BLYP gives orthorhombic SrPbHfTiO$_{6}$ [Pmmm, #47] (remark: doubtful: it includes the strain energy of another functional's geometry) an energy of mixing from Sr2HfTiO6 and Pb2HfTiO6 in the P4/mmm structure of -0.695 meV/atom.